Relaxed structures from a DFT study of randomly placed Ru atoms on Al sites in RuAl (Pm-3m); 6.1 per 100 lattice sites, or 12% of the Al sites, begun with parallel moments

They can include metastable forms, forms that only their symmetry keeps from distorting, and reference structures, such as a clean host or a free molecule. Many lattices were held, and may come from another functional. Learned potentials proposed many of the starting structures, and made any amorphous part.

A periodic cell (93 Al and 119 Ru atoms, net moment 14.3 μB), relaxed in PBEsol with the lattice free:
212
Lattice="-0.0009 -11.9046 5.9673 2.9862 -5.9578 -11.9457 14.938 2.9794 2.9878" pbc="T T T"
Ru 4.494 -7.456 -10.446
Al 10.41 -4.444 -10.394
Ru 2.986 -11.894 -8.95
Ru 6 -8.976 -8.982
Ru 2.972 -8.931 -8.962
Ru 2.965 -5.975 -8.963
Ru 11.952 -5.973 -9.003
Ru 5.956 -5.977 -8.94
Ru 8.952 -5.979 -8.933
Al 4.474 -7.468 -7.451
Al 10.473 -7.451 -7.475
Al 7.467 -7.447 -7.451
Al 13.444 -7.439 -7.471
Al 4.421 -4.528 -7.481
Al 7.481 -4.489 -7.459
Al 10.513 -4.519 -7.494
Al 13.426 -4.477 -7.473
Al 16.433 -4.468 -7.487
Ru 4.438 -13.403 -7.443
Al 4.438 -10.377 -7.441
Al 7.485 -10.394 -7.423
Al 10.494 -10.378 -7.439
Ru 5.9 -2.987 -6.053
Ru 2.991 -17.846 -5.978
Ru 2.992 -14.903 -5.988
Ru 5.99 -14.906 -5.983
Ru 2.981 -11.904 -5.963
Ru 5.976 -11.895 -5.983
Ru 8.963 -11.908 -5.973
Ru 11.951 -11.918 -5.953
Ru 2.972 -8.934 -5.956
Ru 5.97 -8.927 -5.977
Ru 8.972 -8.912 -5.963
Ru 11.959 -8.921 -5.951
Ru 14.957 -8.919 -5.988
Ru 2.971 -5.966 -5.975
Ru 11.949 -5.965 -5.972
Ru 5.985 -5.918 -5.962
Ru 8.955 -5.914 -5.953
Ru 14.946 -5.939 -5.984
Ru 3.014 -2.962 -5.983
Ru 9.026 -2.978 -6.037
Ru 11.937 -2.978 -5.971
Ru 14.947 -2.995 -5.978
Al 4.474 -16.388 -4.467
Al 4.494 -13.396 -4.487
Ru 7.443 -13.407 -4.452
Al 10.436 -13.397 -4.476
Al 13.464 -13.415 -4.508
Al 4.478 -10.403 -4.475
Al 7.476 -10.387 -4.469
Al 10.46 -10.407 -4.478
Al 13.459 -10.373 -4.491
Al 16.412 -10.401 -4.47
Al 4.494 -7.429 -4.473
Al 7.451 -7.412 -4.491
Al 10.446 -7.419 -4.482
Al 13.473 -7.423 -4.494
Al 16.406 -7.44 -4.46
Al 4.458 -4.489 -4.479
Al 10.475 -4.472 -4.467
Al 13.425 -4.478 -4.471
Al 16.425 -4.48 -4.468
Al 1.491 -4.442 -4.474
Ru 7.46 -4.269 -4.497
Ru 7.428 -1.71 -4.525
Al 13.482 -1.553 -4.489
Al 10.469 -1.486 -4.493
Al 16.414 -1.468 -4.453
Al 7.478 -16.405 -4.449
Ru 2.986 -14.898 -3
Ru 5.963 -14.908 -2.965
Ru 11.96 -14.87 -3.011
Ru 14.935 -14.876 -2.986
Ru 2.984 -11.904 -3
Ru 5.98 -11.885 -3.001
Ru 8.966 -11.888 -2.996
Ru 11.977 -11.89 -3.015
Ru 14.919 -11.902 -2.987
Ru 2.991 -8.932 -2.983
Ru 5.983 -8.928 -2.981
Ru 8.981 -8.921 -2.988
Ru 11.946 -8.908 -2.986
Ru 14.94 -8.926 -2.975
Ru 2.978 -5.956 -2.97
Ru 11.95 -5.962 -2.982
Ru 6.002 -5.908 -2.976
Ru 8.951 -5.91 -3.014
Ru 14.926 -5.944 -2.977
Ru 3.023 -2.954 -2.973
Ru 14.938 -2.992 -2.987
Ru 9.029 -2.94 -2.951
Ru 11.91 -2.936 -2.955
Ru 8.956 -14.873 -2.95
Ru 5.924 -2.972 -2.933
Al 7.465 -13.37 -1.513
Al 13.435 -13.406 -1.496
Ru 16.393 -13.375 -1.475
Al 4.462 -13.345 -1.544
Al 10.501 -13.335 -1.528
Al 1.492 -10.409 -1.503
Al 4.461 -10.39 -1.484
Al 7.481 -10.416 -1.487
Ru 10.484 -10.404 -1.483
Al 13.433 -10.401 -1.499
Al 16.431 -10.424 -1.49
Al 1.458 -7.483 -1.533
Al 4.481 -7.454 -1.521
Al 7.509 -7.468 -1.543
Al 10.441 -7.425 -1.48
Al 13.447 -7.436 -1.492
Al 16.41 -7.416 -1.475
Al 4.449 -4.502 -1.489
Al 10.472 -4.492 -1.458
Al 13.422 -4.455 -1.493
Al 16.429 -4.466 -1.477
Al 1.459 -4.423 -1.549
Al 7.529 -4.426 -1.521
Al 1.508 -1.497 -1.507
Al 7.471 -1.474 -1.5
Al 13.468 -1.502 -1.503
Ru 10.483 -1.258 -1.457
Al 4.471 -1.454 -1.438
Ru 6.04 -5.958 -0.079
Ru 2.979 -11.89 -0.01
Ru 5.976 -11.935 -0.021
Ru 8.941 -11.942 0.019
Ru 11.98 -11.902 0.02
Ru 14.919 -11.902 -0.003
Ru 2.997 -8.884 0.031
Ru 5.956 -8.883 0.01
Ru 8.957 -8.932 0.007
Ru 11.945 -8.904 -0.001
Ru 14.936 -8.929 0.003
Ru 2.915 -5.962 -0.046
Ru 8.923 -5.953 0.013
Ru 11.956 -5.958 0.009
Ru 14.912 -5.952 0.005
Ru 3.004 -3.016 0.023
Ru 5.949 -3.02 -0.021
Ru 14.931 -2.98 -0.009
Ru 8.976 -2.92 -0.034
Ru 11.939 -2.929 -0.022
Ru 2.975 0.014 0.001
Ru 6.005 0.013 0.001
Ru 14.892 0.026 0.007
Ru 8.911 0.018 0.059
Ru 12.026 0.008 0.061
Al 1.493 -13.398 1.494
Al 4.474 -13.371 1.482
Ru 1.492 -10.431 1.481
Al 4.493 -10.429 1.466
Al 7.419 -10.396 1.451
Al 10.458 -10.425 1.452
Al 13.45 -10.363 1.462
Al 16.437 -10.417 1.488
Al 1.494 -7.459 1.53
Al 7.452 -7.445 1.52
Al 10.448 -7.432 1.5
Al 13.455 -7.422 1.512
Ru 4.494 -7.228 1.477
Ru 4.502 -4.66 1.46
Al 1.479 -4.441 1.499
Al 7.468 -4.44 1.496
Al 10.466 -4.447 1.46
Al 13.435 -4.449 1.494
Al 13.471 -1.55 1.526
Al 4.486 -1.487 1.485
Al 7.418 -1.538 1.522
Al 10.464 -1.511 1.499
Al 10.463 1.484 1.515
Al 13.463 1.527 1.546
Ru 8.912 -11.917 2.908
Ru 12.007 -11.908 2.921
Ru 3.001 -11.883 2.986
Ru 6 -11.938 2.951
Ru 14.905 -11.881 2.969
Ru 8.977 -8.983 2.985
Ru 11.921 -8.97 2.98
Ru 3.029 -8.896 2.977
Ru 5.943 -8.897 2.982
Ru 14.939 -8.921 2.984
Ru 8.95 -5.95 2.988
Ru 11.936 -5.953 2.981
Ru 14.937 -5.953 3.002
Ru 5.934 -3.023 2.975
Ru 8.966 -2.988 2.978
Ru 11.946 -2.986 2.986
Ru 14.979 -2.984 2.996
Ru 11.961 0.002 2.958
Ru 14.95 0.014 2.983
Ru 2.966 -5.926 3.051
Ru 6.011 -5.939 3.06
Al 1.496 -10.416 4.449
Al 7.461 -10.424 4.446
Ru 10.469 -10.617 4.472
Al 4.506 -10.423 4.463
Al 13.442 -10.384 4.469
Ru 7.534 -7.476 4.504
Al 10.456 -7.454 4.475
Al 13.411 -7.457 4.458
Al 4.493 -7.436 4.508
Al 10.456 -4.461 4.488
Al 13.437 -4.46 4.471
Al 13.432 -1.482 4.451
Ru 8.968 -8.983 5.959
Ru 11.928 -8.975 5.964
Ru 5.968 -8.934 5.974
Ru 14.926 -8.908 5.985
Ru 11.954 -5.953 5.978
Ru 14.924 -5.952 5.976
Al 13.416 -7.426 7.465

A periodic cell (93 Al and 119 Ru atoms, net moment 17.1 μB), relaxed in PBEsol with the lattice free:
212
Lattice="-2.983 5.9704 -11.9317 2.9822 -11.9427 -5.9668 -14.9067 -2.9838 -0.0015" pbc="T T T"
Al -1.454 -4.521 -16.461
Al -13.439 -7.45 -16.379
Al -10.491 -7.487 -16.353
Al -4.449 -7.45 -16.379
Al -7.456 -4.532 -16.442
Al -4.463 -4.495 -16.448
Al -7.44 -7.481 -16.31
Ru -8.922 -2.984 -14.964
Ru -11.93 -8.965 -14.892
Ru -8.961 -8.957 -14.882
Ru -14.952 -5.966 -14.92
Ru -8.973 -5.964 -14.926
Ru -5.951 -5.95 -14.915
Ru 0.002 -5.977 -14.906
Ru -11.946 -5.944 -14.906
Ru -2.96 -5.933 -14.928
Ru -14.937 -2.971 -14.934
Ru -11.941 -2.983 -14.94
Ru -6.004 -3.044 -14.944
Ru -2.898 -3.032 -14.938
Ru -4.462 -1.51 -13.62
Al -13.435 -10.475 -13.44
Al -10.444 -10.464 -13.419
Al -1.499 -7.472 -13.418
Ru -13.433 -7.445 -13.424
Al -10.466 -7.437 -13.398
Ru -7.446 -7.436 -13.403
Al -4.444 -7.437 -13.411
Al -13.453 -4.459 -13.445
Al -7.474 -4.495 -13.42
Al -4.454 -4.465 -13.414
Al -1.446 -4.512 -13.382
Al -10.44 -4.446 -13.439
Ru -10.43 -1.551 -13.444
Al -16.365 -1.463 -13.377
Al -13.43 -1.501 -13.437
Al -7.454 -1.491 -13.436
Al -1.484 -1.471 -13.404
Ru -7.465 1.539 -13.365
Al -4.459 1.502 -13.391
Ru -5.943 -2.972 -11.979
Ru -2.963 -2.97 -11.962
Ru -5.954 -0.023 -11.966
Ru -3.01 -0.022 -11.959
Ru -11.931 -8.967 -11.929
Ru -2.986 -8.965 -11.916
Ru -0.011 -8.965 -11.914
Ru -8.965 -8.95 -11.942
Ru -5.968 -8.942 -11.924
Ru -14.909 -5.963 -11.921
Ru 0.018 -5.997 -11.92
Ru -11.93 -5.928 -11.917
Ru -8.975 -5.928 -11.93
Ru -5.963 -5.939 -11.939
Ru -2.966 -5.949 -11.927
Ru -14.914 -2.982 -11.913
Ru -11.94 -2.991 -11.935
Ru -8.934 -2.988 -11.935
Ru -14.883 0.011 -11.926
Ru -11.913 -0.007 -11.934
Ru -8.957 -0.011 -11.925
Ru -17.87 2.971 -11.938
Ru -14.922 2.999 -11.919
Ru -11.927 3.02 -11.902
Ru -8.952 3.012 -11.904
Ru -5.964 3.006 -11.934
Ru -2.978 2.982 -11.917
Al -7.496 -7.432 -10.485
Al -4.445 -7.421 -10.486
Al -13.414 1.503 -10.46
Al -13.415 -10.464 -10.435
Al -10.415 -10.473 -10.412
Al -7.458 -10.455 -10.448
Al -4.457 -10.454 -10.448
Al -13.41 -7.467 -10.441
Ru -10.459 -7.465 -10.416
Al -1.501 -7.475 -10.428
Al -13.445 -4.468 -10.409
Al -7.432 -4.481 -10.418
Al -4.453 -4.455 -10.427
Al -1.476 -4.5 -10.419
Al -10.444 -4.438 -10.399
Al -13.42 -1.504 -10.439
Al -10.442 -1.519 -10.42
Al -7.428 -1.507 -10.447
Al -4.46 -1.514 -10.436
Al -1.51 -1.476 -10.422
Al -16.403 1.493 -10.436
Ru -10.443 1.49 -10.396
Al -7.432 1.494 -10.442
Al -4.478 1.479 -10.439
Al -1.504 1.492 -10.425
Al -4.462 4.477 -10.432
Ru -5.945 -12.006 -8.999
Ru -11.912 -8.965 -8.952
Ru -5.95 -8.907 -8.999
Ru -14.904 -5.974 -8.956
Ru -8.952 -5.967 -8.961
Ru -5.969 -6.008 -8.958
Ru -8.926 -2.981 -8.95
Ru -14.89 0.008 -8.971
Ru -11.938 0.004 -8.959
Ru -8.931 0 -8.968
Ru -5.968 -0.008 -8.95
Ru -5.972 2.993 -8.953
Ru -2.994 2.987 -8.953
Ru -11.928 -11.929 -8.938
Ru -8.898 -11.937 -8.939
Ru -8.9 -8.974 -8.945
Ru -3.036 -8.967 -8.919
Ru -0.018 -8.977 -8.914
Ru -11.933 -5.959 -8.944
Ru -2.98 -5.99 -8.938
Ru 0.023 -6.001 -8.944
Ru -14.92 -2.969 -8.943
Ru -11.949 -2.976 -8.931
Ru -5.961 -2.994 -8.946
Ru -2.964 -2.996 -8.941
Ru -2.986 0.009 -8.938
Ru -8.925 2.994 -8.931
Al -10.434 -13.416 -7.46
Al -10.4 -10.464 -7.455
Ru -1.533 -10.451 -7.451
Al -13.415 -7.464 -7.465
Al -10.411 -7.464 -7.468
Al -10.428 -4.458 -7.471
Al -7.449 -4.498 -7.462
Al -4.478 -4.492 -7.474
Al -1.47 -4.512 -7.477
Al -10.431 -1.493 -7.454
Al -7.444 -1.499 -7.451
Al -4.466 -1.497 -7.466
Al -1.486 -1.489 -7.469
Al -10.417 1.483 -7.466
Al -7.452 1.502 -7.461
Al -4.481 1.505 -7.467
Al -1.477 1.531 -7.475
Ru -7.251 -10.461 -7.448
Ru -4.678 -10.459 -7.449
Al 1.508 -10.45 -7.443
Al -7.471 -7.452 -7.448
Al -1.504 -7.472 -7.439
Al 1.476 -7.48 -7.431
Al -4.455 -7.433 -7.435
Al -13.453 -4.46 -7.445
Al -13.442 -1.49 -7.435
Ru -3.018 -11.965 -5.976
Ru -0.006 -11.95 -5.992
Ru -11.926 -11.937 -5.965
Ru -8.907 -11.943 -5.964
Ru -8.91 -8.967 -5.981
Ru -11.904 -8.948 -6.005
Ru -11.922 -5.952 -5.995
Ru -8.96 -5.962 -5.959
Ru -5.96 -5.977 -5.952
Ru -14.94 -2.973 -5.964
Ru -11.947 -2.987 -5.972
Ru -8.938 -2.995 -5.972
Ru -5.962 -2.993 -5.979
Ru -2.969 -2.997 -5.979
Ru -0.016 -2.996 -5.985
Ru -14.913 0.029 -5.965
Ru -11.928 0.018 -5.984
Ru -8.93 0.01 -5.96
Ru -5.949 0.002 -5.97
Ru -2.965 0.015 -5.964
Ru -5.963 -12.034 -5.914
Ru -3 -8.954 -5.941
Ru -5.938 -8.904 -5.912
Ru -0.028 -8.944 -5.926
Ru -2.949 -5.978 -5.922
Ru -0.014 -5.995 -5.935
Al -13.387 -7.441 -4.551
Al -10.451 -10.454 -4.505
Al -7.47 -10.434 -4.503
Al -10.448 -7.454 -4.484
Al -7.492 -7.429 -4.465
Al -4.449 -7.405 -4.453
Al 1.512 -7.427 -4.512
Al -13.429 -4.485 -4.49
Al -10.448 -4.46 -4.48
Al -7.465 -4.479 -4.485
Al -1.477 -4.469 -4.493
Al -4.49 -4.443 -4.504
Al -13.442 -1.468 -4.498
Al -10.472 -1.51 -4.532
Al -7.429 -1.514 -4.542
Ru -4.449 -1.491 -4.525
Al -1.467 -1.504 -4.48
Al -4.486 1.494 -4.454
Al -1.486 1.518 -4.462
Ru -1.473 -7.451 -4.263
Ru -11.922 -5.964 -2.994
Ru -8.948 -5.956 -2.959
Ru -5.963 -5.94 -2.96
Ru -3.013 -5.895 -2.979
Ru 0.064 -5.907 -2.983
Ru -14.908 -2.984 -2.989
Ru -11.951 -2.967 -2.999
Ru -8.941 -2.958 -2.986
Ru -5.967 -2.974 -2.985
Ru -2.976 -2.991 -2.989
Ru 0.012 -3.021 -2.988
Ru -6.004 0 -2.977
Ru -2.984 -0.003 -2.99
Al -13.414 -4.487 -1.497
Al -7.471 -4.466 -1.464
Ru -10.469 -4.438 -1.505
Al -10.469 -1.502 -1.503
Al -7.446 -1.506 -1.5
Al -4.47 -1.481 -1.52
Al -1.472 -1.496 -1.499

A periodic cell (93 Al and 119 Ru atoms, net moment 8.3 μB), relaxed in PBEsol with the lattice free:
212
Lattice="-0.0021 -5.946 11.9877 -8.9324 8.9161 5.9941 -11.9151 -8.9219 -2.9963" pbc="T T T"
Al -13.349 -7.341 -1.577
Al -10.412 -7.406 -1.511
Ru -11.944 -8.898 -0.013
Ru -14.887 -5.97 0.003
Ru -11.944 -5.977 0.033
Ru -8.956 -5.943 0
Ru -8.913 -2.979 0.009
Ru -6.041 -3.054 0.179
Al -1.404 -1.535 1.447
Ru -13.605 -7.629 1.518
Al -10.43 -7.445 1.517
Al -16.39 -4.47 1.509
Al -13.402 -4.474 1.505
Al -10.451 -4.473 1.538
Al -13.386 -1.491 1.493
Al -10.399 -1.453 1.522
Al -4.509 -1.53 1.46
Al -7.528 -4.514 1.588
Al -4.43 -4.502 1.568
Al -7.522 -1.463 1.558
Ru -2.954 0.021 2.721
Ru -11.955 -8.923 3.019
Ru -8.986 -8.938 3
Ru -14.896 -5.987 3.021
Ru -11.967 -5.999 2.97
Ru -8.971 -5.961 3.019
Ru -5.98 -5.946 2.991
Ru -17.873 -2.975 3.009
Ru -14.883 -2.989 2.991
Ru -11.913 -2.965 2.988
Ru -8.952 -2.969 3.011
Ru -5.919 -2.921 3.023
Ru -2.96 -2.927 2.977
Ru -17.853 -0.001 3.02
Ru -14.896 0.009 2.997
Ru -11.919 0.028 2.997
Ru -8.923 0.049 3.008
Ru -5.914 0.022 2.962
Ru -5.907 2.927 3.032
Ru -8.96 3.023 2.982
Al -10.44 -10.434 4.512
Al -7.46 -7.456 4.48
Al -10.425 -7.418 4.52
Al -10.443 -4.451 4.484
Al -16.392 -4.436 4.507
Al -13.379 -4.441 4.508
Al -7.437 -4.434 4.481
Al -4.469 -4.442 4.484
Al -19.366 -1.519 4.484
Al -16.362 -1.503 4.505
Al -13.392 -1.484 4.489
Al -10.425 -1.461 4.489
Al -7.45 -1.466 4.478
Ru -4.267 -1.28 4.47
Ru -1.684 -1.27 4.495
Ru -4.267 1.282 4.501
Ru -16.356 1.5 4.527
Al -13.41 1.493 4.496
Al -10.432 1.506 4.498
Al -7.426 1.489 4.508
Al -10.439 4.445 4.501
Al -7.39 4.396 4.524
Ru -13.516 4.641 4.529
Al -13.355 -10.459 4.57
Al -13.349 -7.374 4.585
Ru -11.916 -11.93 6.023
Ru -14.893 -8.928 6.01
Ru -11.9 -8.915 6.005
Ru -8.939 -8.93 5.982
Ru -14.892 -5.922 5.999
Ru -11.89 -5.92 6.013
Ru -8.927 -5.916 5.973
Ru -5.96 -5.916 5.987
Ru -17.886 -2.959 6.001
Ru -14.883 -2.951 6.005
Ru -11.902 -2.96 5.997
Ru -8.935 -2.963 5.985
Ru -5.918 -2.924 5.958
Ru -2.978 -2.943 5.993
Ru -0.057 -2.939 5.98
Ru -17.902 -0.012 5.974
Ru -14.893 0.003 6.002
Ru -11.914 0.012 6.005
Ru -8.907 -0.001 6.002
Ru -5.917 -0.013 6.006
Ru -5.903 2.922 5.983
Ru -14.893 3.007 6.013
Ru -11.951 3.009 5.968
Ru -8.934 2.961 5.991
Ru -11.916 5.937 6.021
Ru -8.929 5.925 5.955
Ru -2.988 -0.004 6.266
Al -7.493 -7.395 7.429
Al -13.383 -10.384 7.508
Al -10.423 -10.399 7.462
Al -16.415 -7.421 7.475
Al -13.391 -7.424 7.491
Al -10.384 -7.403 7.48
Al -4.464 -7.396 7.459
Al -13.395 -4.461 7.501
Al -10.413 -4.451 7.503
Ru -4.451 -4.462 7.478
Al -1.487 -4.487 7.505
Al -16.388 -4.449 7.494
Al -7.46 -4.438 7.47
Al -19.392 -1.506 7.512
Al -16.4 -1.489 7.5
Al -13.378 -1.499 7.517
Al -10.424 -1.478 7.501
Al -7.464 -1.512 7.503
Al -16.42 1.465 7.504
Al -13.391 1.495 7.5
Al -10.416 1.48 7.496
Al -7.455 1.506 7.508
Al -10.382 4.428 7.499
Al -7.452 4.467 7.481
Al -4.517 -1.562 7.576
Al -4.527 1.549 7.587
Ru -5.991 -8.961 8.839
Ru -11.897 -14.85 8.995
Ru -11.877 -11.87 8.966
Ru -8.935 -11.889 8.981
Ru -14.9 -8.911 8.985
Ru -11.88 -8.906 8.992
Ru -8.896 -8.921 8.996
Ru -14.896 -5.968 8.985
Ru -11.895 -5.956 8.994
Ru -8.884 -5.975 9.021
Ru -5.951 -5.968 8.979
Ru -2.995 -6.035 8.998
Ru -17.878 -5.935 9.002
Ru -17.878 -2.978 9.017
Ru -14.904 -2.99 8.983
Ru -11.909 -2.992 9.009
Ru -8.939 -2.989 8.998
Ru -5.971 -3.029 8.993
Ru -2.969 -3.005 9.013
Ru -14.899 -0.004 8.964
Ru -11.919 0.005 9.018
Ru -8.925 -0.006 9.016
Ru -5.973 -0.018 8.975
Ru -11.893 2.984 9.002
Ru -8.922 2.991 8.996
Ru -5.974 3.02 9.001
Ru -8.972 5.987 9.024
Al -13.45 1.527 10.443
Al -10.429 -10.404 10.495
Al -7.453 -10.413 10.493
Ru -13.391 -10.35 10.476
Ru -4.67 -7.591 10.542
Al -16.377 -7.454 10.479
Ru -7.267 -7.538 10.501
Al -13.398 -7.434 10.501
Al -10.396 -7.425 10.5
Al -19.383 -4.475 10.485
Al -16.368 -4.476 10.49
Al -13.421 -4.485 10.49
Al -10.408 -4.478 10.499
Al -7.457 -4.477 10.493
Al -4.477 -4.487 10.482
Al -1.495 -4.492 10.496
Al -16.36 -1.469 10.473
Al -13.444 -1.524 10.45
Al -10.425 -1.5 10.469
Al -7.42 -1.521 10.457
Al -4.487 -1.485 10.489
Al -10.399 1.497 10.455
Al -7.405 1.532 10.451
Al -10.414 4.465 10.492
Al -7.463 4.494 10.501
Ru -11.96 0.025 11.903
Ru -8.857 -0.005 11.917
Ru -14.897 -8.953 11.994
Ru -11.886 -8.922 12.004
Ru -17.867 -5.961 11.991
Ru -14.904 -5.98 12.007
Ru -8.894 -5.951 11.973
Ru -3.026 -5.993 11.961
Ru -11.899 -5.946 11.99
Ru -5.985 -5.95 12.037
Ru -17.872 -2.989 11.968
Ru -14.89 -2.991 11.986
Ru -11.89 -2.954 11.975
Ru -5.975 -2.989 11.965
Ru -2.969 -2.95 11.965
Ru -8.958 -2.931 11.999
Ru -14.866 0.009 11.991
Ru -5.98 0.004 11.982
Ru -8.95 2.937 12.002
Ru -11.886 2.954 11.992
Al -4.493 -4.366 13.422
Al -16.424 -1.529 13.414
Al -13.346 -1.521 13.417
Ru -10.409 -1.299 13.45
Ru -10.398 1.279 13.444
Al -16.391 -7.447 13.507
Ru -19.33 -4.493 13.452
Al -16.382 -4.467 13.485
Al -13.389 -4.455 13.479
Al -10.434 -4.437 13.491
Al -7.487 -4.397 13.499
Al -7.422 -1.512 13.496
Al -4.492 -1.481 13.47
Al -7.437 1.498 13.486
Ru -14.879 -2.928 14.979
Ru -11.933 -2.895 14.987
Ru -11.952 0.036 15.013
Ru -8.887 -0.015 15.031
Ru -5.976 0.003 14.988
Ru -8.971 2.922 14.97
Al -10.413 1.485 16.513
Al -7.426 1.504 16.508
